DFT results

When CdHgZn2S2Se2 in P3m1 (2 + 2 superlattice) is calculated with r²SCAN, the volume is 24.2 Å³/atom.

We ran r²SCAN on MoWGe2Si2 in Amm2 (1 + 1 superlattice) and found that its density of states within about 0.4 eV of the Fermi level is 0.143 states/eV per atom.